## 2H-MoSe2 (P63/mmc) substitutionally doped with phosphorus to 5.0×10²⁰ cm⁻³ (1.56% of the selenium sites), layered bulk, neutral dopants in a periodic supercell, undoped r2SCAN+rVV10 lattice parameters, without SOC
LAK on r2SCAN+rVV10 geometries results
remark: not checked against measurements
change in VBM energy due to doping, with the host atom cores as reference: 0.087 eV
spectral weight retained by the valence band edge: 91 %
VBM weight on P: 3.6 %
spin splitting at the top of the valence band (E_minority − E_majority): 0.015 eV
conduction-band shift ΔEc relative to the undoped crystal, aligned at the host cores: 0.024 eV
retained spectral weight at the conduction band minimum (CBM): 99 %

## F-43m phase of InAs with Zn-for-In substitution at 6.25% of the In positions (doping level 1.1×10²¹ cm⁻³), regular array of uncharged dopant atoms, r2SCAN+rVV10-optimized cell of the undoped host, spin-orbit effects omitted
HSE06 on r2SCAN geometries results
remark: not checked against measurements
change in VBM energy due to doping, with the host atom cores as reference: 0.108 eV
spectral weight retained by the valence band edge: 99 %
VBM weight on Zn: 2.0 %
conduction-band shift ΔEc relative to the undoped crystal, aligned at the host cores: 0.094 eV
retained spectral weight at the conduction band minimum (CBM): 100 %
projection of the CBM state onto Zn: 2.7 %

## InP (F-43m) with Sn on 1.56% of the In sites (3.1×10²⁰ cm⁻³), periodic array of neutral dopants, at the undoped r2SCAN+rVV10 lattice, no spin-orbit coupling
DFT (r2SCAN) results
remark: not checked against measurements
change in VBM energy due to doping, with the host atom cores as reference: -0.019 eV
spectral weight retained by the valence band edge: 99 %
VBM weight on Sn: 0.2 %
conduction-band shift ΔEc relative to the undoped crystal, aligned at the host cores: -0.068 eV
retained spectral weight at the conduction band minimum (CBM): 94 %
projection of the CBM state onto Sn: 2.8 %

## ZnO (space group P6_3mc) doped with 8.8×10²⁰ cm⁻³ of In replacing 2.08% of the Zn atoms, periodic dopants in the neutral charge state, lattice vectors of the r2SCAN-relaxed undoped host, spin-orbit effects omitted
LAK on r2SCAN geometries results
remark: not checked against measurements
change in VBM energy due to doping, with the host atom cores as reference: -0.015 eV
spectral weight retained by the valence band edge: 96 %
VBM weight on In: 0.1 %
conduction-band shift ΔEc relative to the undoped crystal, aligned at the host cores: -0.108 eV
retained spectral weight at the conduction band minimum (CBM): 98 %
projection of the CBM state onto In: 5.1 %

## antimony-doped R3m InGaZnO4 with a dopant concentration of 1.4×10²¹ cm⁻³ (11.1% of the gallium sites), Ga/Zn layer-ordered crystal, periodic neutral dopants, pristine r2SCAN cell, no SOC
LAK on r2SCAN geometries results
remark: not checked against measurements
change in VBM energy due to doping, with the host atom cores as reference: 0.001 eV
spectral weight retained by the valence band edge: 97 %
VBM weight on Sb: 0.1 %

## SiGe:P (F-43m, N_P = 2.2×10²⁰ cm⁻³, 0.926% of Si sites), ordered-alloy model without spin-orbit coupling, periodic arrangement of neutral dopant atoms, undoped bulk r2SCAN cell dimensions
TASK on r2SCAN geometries results
remark: not checked against measurements
change in VBM energy due to doping, with the host atom cores as reference: -0.017 eV
spectral weight retained by the valence band edge: 99 %
VBM weight on P: 0.4 %
conduction-band shift ΔEc relative to the undoped crystal, aligned at the host cores: -0.030 eV
retained spectral weight at the conduction band minimum (CBM): 98 %
projection of the CBM state onto P: 1.8 %

## P63mc phase of ZnO incorporating 1.2×10²¹ Ta atoms per cm³ in place of 2.78% of its Zn atoms, neutral dopants in a periodic supercell, lattice constants fixed at the undoped r2SCAN values, 3m site symmetry, without SOC
DFT (r2SCAN) results
remark: not checked against measurements; its carriers are neither clearly free nor bound
change in VBM energy due to doping, with the host atom cores as reference: -0.033 eV
spectral weight retained by the valence band edge: 77 %
VBM weight on Ta: 0.1 %

## ZnO (P63mc) with Ti on 2.08% of the Zn sites (8.8×10²⁰ cm⁻³), periodic array of neutral dopants, at the undoped r2SCAN lattice, no spin-orbit coupling
LAK on r2SCAN geometries results
remark: not checked against measurements
change in VBM energy due to doping, with the host atom cores as reference: -0.016 eV
spectral weight retained by the valence band edge: 85 %
VBM weight on Ti: 0.1 %
conduction-band shift ΔEc relative to the undoped crystal, aligned at the host cores: -0.012 eV
retained spectral weight at the conduction band minimum (CBM): 99 %
projection of the CBM state onto Ti: 0.6 %

## Sn-doped 3C-SiC (F-43m) with 6.25% of the Si sites substituted (3.0×10²¹ cm⁻³), periodic dopants in the neutral charge state, lattice vectors of the r2SCAN-relaxed undoped host, spin-orbit effects omitted
LAK on r2SCAN geometries results
remark: not checked against measurements
change in VBM energy due to doping, with the host atom cores as reference: 0.036 eV
spectral weight retained by the valence band edge: 90 %
VBM weight on Sn: 5.5 %
conduction-band shift ΔEc relative to the undoped crystal, aligned at the host cores: 0.001 eV
retained spectral weight at the conduction band minimum (CBM): 96 %
projection of the CBM state onto Sn: 8.3 %

## InP:Be (F-43m, N_Be = 3.1×10²⁰ cm⁻³, 1.56% of In sites), regular array of uncharged dopant atoms, r2SCAN+rVV10-optimized cell of the undoped host, spin-orbit effects omitted
DFT (r2SCAN) results
remark: not checked against measurements
change in VBM energy due to doping, with the host atom cores as reference: 0.020 eV
spectral weight retained by the valence band edge: 99 %
VBM weight on Be: 0.2 %
conduction-band shift ΔEc relative to the undoped crystal, aligned at the host cores: 0.025 eV
retained spectral weight at the conduction band minimum (CBM): 100 %
projection of the CBM state onto Be: 0.3 %

## SnO2 (P42/mnm) doped on the Sn site at an atomic ratio W/(W + Sn) = 2.08% (5.7×10²⁰ cm⁻³), periodic dopants in the neutral charge state, lattice vectors of the r2SCAN-relaxed undoped host, spin-orbit effects omitted
LAK on r2SCAN geometries results
remark: not checked against measurements
change in VBM energy due to doping, with the host atom cores as reference: -0.022 eV
spectral weight retained by the valence band edge: 98 %
VBM weight on W: 0.0 %
spin splitting at the top of the valence band (E_minority − E_majority): 0.000 eV
conduction-band shift ΔEc relative to the undoped crystal, aligned at the host cores: 0.030 eV
retained spectral weight at the conduction band minimum (CBM): 98 %

## 4H-SiC:As (P63mc, [As] = 1.0×10²¹ cm⁻³, 2.08% of C sites), ordered neutral h-site dopants, 4 Si neighbors, undoped-host lattice (r2SCAN), site sym. 3m, w/o SOC
HSE06 on r2SCAN geometries results
remark: not checked against measurements; another form is close in energy, and other methods may prefer it
change in VBM energy due to doping, with the host atom cores as reference: 0.026 eV
spectral weight retained by the valence band edge: 96 %
VBM weight on As: 4.4 %
conduction-band shift ΔEc relative to the undoped crystal, aligned at the host cores: -0.113 eV
retained spectral weight at the conduction band minimum (CBM): 99 %
projection of the CBM state onto As: 1.8 %

## β-Ga2O3 (space group C2/m) doped with 3.2×10²¹ cm⁻³ Mo (8.33% substitution on the Ga sublattice), neutral impurity under periodic boundary conditions, site surrounded by 6 O, cell held at the undoped r2SCAN lattice, without spin-orbit coupling
DFT (r2SCAN) results
remark: not checked against measurements
change in VBM energy due to doping, with the host atom cores as reference: -0.076 eV
spectral weight retained by the valence band edge: 96 %
VBM weight on Mo: 0.3 %
spin splitting at the top of the valence band (E_minority − E_majority): 0.044 eV
conduction-band shift ΔEc relative to the undoped crystal, aligned at the host cores: 0.249 eV
retained spectral weight at the conduction band minimum (CBM): 91 %

## InAs:Se (F-43m, N_Se = 5.6×10²⁰ cm⁻³, 3.12% of As sites), regular array of uncharged dopant atoms, r2SCAN+rVV10-optimized cell of the undoped host, spin-orbit effects omitted
TASK on r2SCAN geometries results
remark: not checked against measurements
change in VBM energy due to doping, with the host atom cores as reference: -0.069 eV
spectral weight retained by the valence band edge: 98 %
VBM weight on Se: 1.4 %
conduction-band shift ΔEc relative to the undoped crystal, aligned at the host cores: -0.083 eV
retained spectral weight at the conduction band minimum (CBM): 99 %
projection of the CBM state onto Se: 1.3 %

## 2H-WSe2 (P63/mmc) substitutionally doped with rhenium to 6.7×10²⁰ cm⁻³ (4.17% of the tungsten sites), bulk layered crystal, periodic array of neutral dopants, at the undoped r2SCAN+rVV10 lattice, site symmetry mm2, no spin-orbit coupling
r2SCAN on r2SCAN+rVV10 geometries results
remark: not checked against measurements; another form is close in energy, and other methods may prefer it
change in VBM energy due to doping, with the host atom cores as reference: -0.032 eV
spectral weight retained by the valence band edge: 97 %
VBM weight on Re: 4.1 %
spin splitting at the top of the valence band (E_minority − E_majority): 0.035 eV
conduction-band shift ΔEc relative to the undoped crystal, aligned at the host cores: -0.014 eV
retained spectral weight at the conduction band minimum (CBM): 81 %

## silicon-doped R3m InGaZnO4 with a dopant concentration of 1.4×10²¹ cm⁻³ (11.1% of the indium sites), Ga/Zn layer-ordered crystal, periodic neutral dopants, pristine r2SCAN cell, no SOC
LAK on r2SCAN geometries results
remark: not checked against measurements
change in VBM energy due to doping, with the host atom cores as reference: 0.020 eV
spectral weight retained by the valence band edge: 96 %
VBM weight on Si: 0.0 %
conduction-band shift ΔEc relative to the undoped crystal, aligned at the host cores: -0.114 eV
retained spectral weight at the conduction band minimum (CBM): 98 %
projection of the CBM state onto Si: 1.7 %

## GaAs:Be (F-43m, N_Be = 8.1×10²⁰ cm⁻³, 3.7% of Ga sites), periodic dopants in the neutral charge state, lattice vectors of the r2SCAN-relaxed undoped host, spin-orbit effects omitted
DFT (r2SCAN) results
remark: not checked against measurements
change in VBM energy due to doping, with the host atom cores as reference: 0.050 eV
spectral weight retained by the valence band edge: 99 %
VBM weight on Be: 0.6 %
conduction-band shift ΔEc relative to the undoped crystal, aligned at the host cores: 0.078 eV
retained spectral weight at the conduction band minimum (CBM): 97 %
projection of the CBM state onto Be: 0.4 %

## SiGe:C (F-43m, N_C = 7.3×10²⁰ cm⁻³, 3.12% of Si sites), ordered-alloy model without spin-orbit coupling, periodic arrangement of neutral dopant atoms, undoped bulk r2SCAN cell dimensions
HSE06 on r2SCAN geometries results
remark: not checked against measurements
change in VBM energy due to doping, with the host atom cores as reference: -0.005 eV
spectral weight retained by the valence band edge: 97 %
VBM weight on C: 1.4 %
conduction-band shift ΔEc relative to the undoped crystal, aligned at the host cores: -0.004 eV
retained spectral weight at the conduction band minimum (CBM): 94 %
projection of the CBM state onto C: 2.5 %

## 2H-MoS2 (P63/mmc) with Ta on 4.17% of the Mo sites (7.7×10²⁰ cm⁻³), bulk layered crystal, periodic array of neutral dopants, at the undoped r2SCAN+rVV10 lattice, no spin-orbit coupling
r2SCAN on r2SCAN+rVV10 geometries results
remark: not checked against measurements
change in VBM energy due to doping, with the host atom cores as reference: 0.072 eV
spectral weight retained by the valence band edge: 96 %
VBM weight on Ta: 2.3 %
conduction-band shift ΔEc relative to the undoped crystal, aligned at the host cores: 0.034 eV
retained spectral weight at the conduction band minimum (CBM): 96 %
projection of the CBM state onto Ta: 0.3 %

## SiGe:Ga (F-43m, N_Ga = 3.7×10²⁰ cm⁻³, 1.56% of Si sites), ordered-alloy model without spin-orbit coupling, periodic arrangement of neutral dopant atoms, undoped bulk r2SCAN cell dimensions
LAK on r2SCAN geometries results
remark: not checked against measurements
change in VBM energy due to doping, with the host atom cores as reference: 0.080 eV
spectral weight retained by the valence band edge: 94 %
VBM weight on Ga: 2.8 %
conduction-band shift ΔEc relative to the undoped crystal, aligned at the host cores: 0.030 eV
retained spectral weight at the conduction band minimum (CBM): 99 %
projection of the CBM state onto Ga: 0.4 %

## β-Ga2O3 (C2/m) with In on 1.67% of the Ga sites (6.3×10²⁰ cm⁻³), periodic array of neutral dopants, site beside 6 O, at the undoped r2SCAN lattice, no spin-orbit coupling
LAK on r2SCAN geometries results
remark: not checked against measurements
change in VBM energy due to doping, with the host atom cores as reference: -0.006 eV
spectral weight retained by the valence band edge: 99 %
VBM weight on In: 0.2 %
conduction-band shift ΔEc relative to the undoped crystal, aligned at the host cores: 0.007 eV
retained spectral weight at the conduction band minimum (CBM): 100 %
projection of the CBM state onto In: 1.5 %

## ZnO (space group P6_3mc) doped with 5.9×10²⁰ cm⁻³ of Zr replacing 1.39% of the Zn atoms, periodic dopants in the neutral charge state, lattice vectors of the r2SCAN-relaxed undoped host, spin-orbit effects omitted
LAK on r2SCAN geometries results
remark: not checked against measurements
change in VBM energy due to doping, with the host atom cores as reference: -0.009 eV
spectral weight retained by the valence band edge: 92 %
VBM weight on Zr: 0.0 %
conduction-band shift ΔEc relative to the undoped crystal, aligned at the host cores: -0.015 eV
retained spectral weight at the conduction band minimum (CBM): 98 %
projection of the CBM state onto Zr: 0.6 %

## GaAs:Si (F-43m, N_Si = 3.4×10²⁰ cm⁻³, 1.56% of Ga sites), periodic dopants in the neutral charge state, lattice vectors of the r2SCAN-relaxed undoped host, spin-orbit effects omitted
DFT (r2SCAN) results
remark: not checked against measurements
change in VBM energy due to doping, with the host atom cores as reference: -0.028 eV
spectral weight retained by the valence band edge: 99 %
VBM weight on Si: 0.1 %
conduction-band shift ΔEc relative to the undoped crystal, aligned at the host cores: -0.062 eV
retained spectral weight at the conduction band minimum (CBM): 94 %
projection of the CBM state onto Si: 2.2 %

## Fd-3m Si_(1−x)Tl_x with x = 1.56% (7.7×10²⁰ substitutional Tl atoms per cm³), periodic dopants in the neutral charge state, lattice vectors of the r2SCAN-relaxed undoped host, spin-orbit effects omitted
LAK on r2SCAN geometries results
remark: not checked against measurements
change in VBM energy due to doping, with the host atom cores as reference: 0.275 eV
spectral weight retained by the valence band edge: 74 %
VBM weight on Tl: 12 %
conduction-band shift ΔEc relative to the undoped crystal, aligned at the host cores: 0.049 eV
retained spectral weight at the conduction band minimum (CBM): 97 %
projection of the CBM state onto Tl: 1.6 %